Simulation summary

At the HSE06 hybrid DFT level, Pt3Au6ZnHg2 [Cmm2, orthorhombic] (-2% biaxial strain in the (100) plane) (remark: doubtful) shows an energy relative to the unstrained cell of 5.485 meV/atom.